First-principles data

| formula | space group | system | functional | remark | me* [m0] | experiment |
|---|---|---|---|---|---|---|
| Ba2HfZrO6 | P4/mmm | on the lattice of Pb2HfZrO6 | r2SCAN meta-GGA | - | 0.50 | - |
| zirconium titanium oxide (Zr3TiO8) | No. 25 | - | DFT-LDA | doubtful | 2.58 | - |
| AlB5N6 | No. 38 | at 3 GPa | DFT-LDA | - | 0.50 | - |
| Sr2TiSnO6 | P4/mmm | - | mBJ | doubtful | 0.89 | - |
| AlInAsCl | No. 160 | - | rev-vdW-DF2 | - | 0.50 | - |
| titanium orthosilicate | No. 216 | on the lattice of SnSiO4 | DFT (PBEsol) | - | 4.41 | - |
| Al2PAs | No. 160 | - | DFT-LDA | - | 0.33 | - |
| indium gallium aluminum phosphide (In2Ga3AlP6) | No. 8 | - | mBJ | - | 0.27 | - |
| rutile titanium dioxide | No. 136 | -1.5% biaxial strain in the (001) plane | DFT (PBEsol) | doubtful | 0.85 | unstrained TiO2 (anatase, I41/amd): electron mass 1 m_e (approximate) |
| tin tungsten oxide (SnWO5) | No. 6 | -3.6% uniaxial strain along [001] | DFT (PBE) | doubtful | 0.61 | - |
| hafnium oxide (Hf8O13) | No. 148 | - | AM05 | doubtful | 0.71 | - |
| rutile NiF2 | P42/mnm | +0.8% biaxial strain in the (001) plane | r2SCAN meta-GGA | - | 2.19 | - |
| SiGe | P3m1 | +1% biaxial strain in the (10-10) plane | r2SCAN meta-GGA | - | 0.29 | - |
| SnZn2GeO6 | No. 146 | +0.8% biaxial strain in the (0001) plane | vdW-DF-cx | - | 0.20 | - |
| hafnium zirconium tin oxide (HfZrSn2O8) | No. 35 | - | DFT (PBEsol) | - | 0.41 | - |
| cesium silver oxide (Cs3AgO) | No. 194 | -3% biaxial strain in the (10-10) plane | DFT-LDA | doubtful | 0.51 | - |
| ScLuSi2O7 | No. 5 | - | DFT (PBEsol) | - | 2.10 | - |
| Mg5ZnO6 | Cmmm | at 7.5 GPa | r2SCAN meta-GGA | - | 0.36 | - |
| gallium aluminum arsenide (GaAl2As3) | No. 119 | -1% uniaxial strain along [001] | TASK | - | 0.20 | - |
| HfTi3O8 | Cmmm | -1.5% biaxial strain in the (100) plane | optB88-vdW | doubtful | 0.86 | - |
| Cd3Br4Cl2 | No. 2 | -2.4% biaxial strain in the (100) plane | DFT-LDA | - | 0.26 | - |
| Zr2GeSiO8 | No. 12 | - | DFT-LDA | - | 0.45 | - |
| SnGe4SeTe4 | Cm | +2% biaxial strain in the (010) plane, other dimensions held | DFT (PBE) | doubtful | 0.27 | - |
| TaNbO5 | P2/m | - | r2SCAN meta-GGA | doubtful | 0.72 | - |